Simulation summary

[HSE06] monoclinic CsLiSO3·2H2O (space group Cm): calculated VBM–CBM gap = 5.90 eV